compound & symmetry & system & functional & result \\
\hline
monoclinic Se₈TaTiZr₂ & C2/m, #12 & - & MS-B86bl & electronic DOS in a window of about ±0.4 eV centered on the Fermi energy 0.344 states/eV per atom \\
hexagonal Mg₁₄MnY & P6̄m2, #187 & Pb incorporated on the Mg sublattice (Pb(Mg)) (next to 12 Mg), 1/42 substitution & DFT (PBEsol) & electronic DOS in a window of about ±0.4 eV centered on the Fermi energy 0.575 states/eV per atom; spin polarization P close to the Fermi level -16.75 %; net spin magnetisation per cell 12.59 Bohr magnetons; largest local magnetic moment (spin contribution) 4.003 Bohr magnetons \\
trigonal C₃Nb₂TaW₃ & P3m1, #156 & neutral Nb-on-Ta antisite defect (Nb(Ta)), simulation box of 36 atoms & DFT (PBEsol) & electronic DOS in a window of about ±0.4 eV centered on the Fermi energy 0.361 states/eV per atom \\
hexagonal AsCuNb₆P & P6̄, #174 & - & AM05 & electronic DOS in a window of about ±0.4 eV centered on the Fermi energy 0.768 states/eV per atom \\
monoclinic CoCu₅Pt & Cm, #8 & - & hybrid DFT (HSE06) & electronic DOS in a window of about ±0.4 eV centered on the Fermi energy 0.271 states/eV per atom; spin polarization P close to the Fermi level -11.88 %; largest local magnetic moment (spin contribution) 2.223 Bohr magnetons \\
orthorhombic AlFeSc & Amm2, #38 & neutral Sc vacancy (V(Sc)) (next to 5 Al, 7 Fe and 4 Sc), simulation box of 36 atoms & DFT (r2SCAN) & electronic DOS in a window of about ±0.4 eV centered on the Fermi energy 0.671 states/eV per atom; spin polarization P close to the Fermi level -31.34 %; net spin magnetisation per cell 21.69 Bohr magnetons; largest local magnetic moment (spin contribution) 2.587 Bohr magnetons \\
hexagonal CaHg₂ & P6/mmm, #191 & neutral Hg-on-Ca antisite defect (Hg(Ca)), simulation box of 36 atoms & DFT (PBEsol) & electronic DOS in a window of about ±0.4 eV centered on the Fermi energy 0.472 states/eV per atom \\
monoclinic C₅SiTa₅Ti & Cm, #8 & neutral C interstitial (Cᵢ), simulation box of 36 atoms & hybrid DFT (HSE06) & electronic DOS in a window of about ±0.4 eV centered on the Fermi energy 0.271 states/eV per atom \\
Pt5SnP & P4/mmm & - & MS-PBEl & electronic DOS in a window of about ±0.4 eV centered on the Fermi energy 0.362 states/eV per atom \\
Ta2MoSi2 & P4/mbm & - & DFT (LDA) & electronic DOS in a window of about ±0.4 eV centered on the Fermi energy 0.596 states/eV per atom \\
trigonal C₄Hf₅N₂Ta & P3̄m1, #164 & neutral Hf vacancy (V(Hf)) (site 3 of 3), simulation box of 36 atoms & DFT (PBEsol) & electronic DOS in a window of about ±0.4 eV centered on the Fermi energy 0.202 states/eV per atom \\
TiHf5NbC7 & Cm & N substituting for C (site 2 of 7), 1 in 21 & r2SCAN+SOC & electronic DOS in a window of about ±0.4 eV centered on the Fermi energy 0.187 states/eV per atom \\